Simulation summary

[r2SCAN meta-GGA] Ag2NiO4 (Imma): energy of formation = -0.42 eV/atom
[r2SCAN+rVV10] orthorhombic Cs₃AuPb₂Ge₂ (Pmmn): energy of formation = -0.33 eV/atom